## YZrGe (P4/nmm), (100)-oriented surface, 12.4 Å film
HSE06 results
work function: 3.5 eV

## Fe3CoNi6 (P21/m), (010) surface, 8.0 Å film
r2SCAN results
calculated band gap: 0.0 eV

## MgScHfFe (P4mm), (110)-oriented surface, 10.8 Å film
r2SCAN+rVV10 results
calculated band gap: 0.0 eV

## MgCdZn4O6 (C2/m)
PBEsol results
remark: doubtful
static permittivity: 34